| Compound | Space group | System | Method | Remark | Result |
|---|---|---|---|---|---|
| L12 AuTi3 | - | - | BLYP | - | softest optical mode frequency at q = 0 (negative if unstable) 121.2 cm-1 |
| Ir2NpSi2 | P4/nmm | +1.5% uniaxial strain along [001] | PBEsol | not the ground state | average volume per atom 16 Å³/atom |
| Ge7S3SeTe3 | R3m | - | r2SCAN | - | average volume per atom 24 Å³/atom |
| Al5Co4W | P4/mmm | - | r2SCAN | - | magnetic moment per atom 0.1 Bohr magnetons per atom |
| chalcopyrite BCuSe2 | I-42d | - | DD-r2SCANH | - | theoretical band-gap energy 2.4 eV |
| CoFePt2 | P4/mmm | - | PBEsol | - | orbital magnetic moment of the most magnetic element 0.065 μB |
| Ag2SmZn | R-3m | - | r2SCAN | - | theoretical band-gap energy 0.0 eV |
| fcc Ag | - | - | rMS-RPBEl | - | DOS within ~0.2 eV of EF 0.264 states/eV per atom; average Fermi velocity 14.26 10⁵ m/s |
| Hf4Ni3 | P6/mmm | - | MACE-MPA-0 (machine-learned potential) | - | average volume per atom 17 Å³/atom |
| CuN2P | I-42d | +0.8% biaxial strain in the (100) plane | vdW-DF-cx | - | average volume per atom 10 Å³/atom |
| BiCs2Na | P63/mmc | - | PET-MAD-S 1.6 (machine-learned potential) | - | formation energy -0.5 eV per atom |
| Na3PS4 | Pmn21 | on the lattice of Na3PSe4 | r2SCAN | - | average electron effective mass 0.47 mₑ |